Calculations on Rb2FeCl2F2 (C2/m) with hybrid DFT (HSE06) yield a theoretical band gap of 4.19 eV.
Calculations on InSnBr2F (P2_1/m) with r2SCAN+rVV10 yield a hole mass (along b) of 0.38 m_e, a hole mass (at 5° from a) of 0.53 m_e and a hole mass (at 5° from the normal to the ab plane) of 6.5 m_e.
Calculations on La2Ag2O2TeSe (P4mm) with DFT (r2SCAN) yield an electrons per atom (filled shells, Se 4p) of 4.8 and a band centre from the valence band top (filled shells, Se 4p) of -2.70 eV.
Calculations on Sr2BiInSe5 (Cmc2_1) with r2SCAN+rVV10 yield a shear modulus of 22.8 GPa, a Young's modulus of 58.4 GPa, a Poisson ratio of 0.28, a density of 5.87 g/cm³, a hydrostatic bulk modulus of 43.6 GPa and a universal anisotropy index of 0.49.
With hybrid DFT (HSE06), we obtain for RbNa2ScCl6 (C2) a theoretical least direct gap of 5.85 eV and a theoretical band gap with spin-orbit coupling of 5.83 eV.
With DFT (r2SCAN), we obtain for La2MgRh4Ga3 (P-4m2) a volume of 19.1 Å³/atom.
Calculations on RbSrMoF6 (Imma) with r2SCAN+U yield an other spins edge below the valence band top of 2.54 eV and an other spins edge above the conduction band bottom of 0.17 eV.
With r2SCAN+U, we obtain for LiMgCrF6 (P-31c) a mean Bader basin volume (Li) of 2.8 Å³, a mean Bader basin volume (Mg) of 4.6 Å³, a mean Bader basin volume (Cr) of 7.4 Å³ and a mean Bader basin volume (F) of 13.0 Å³.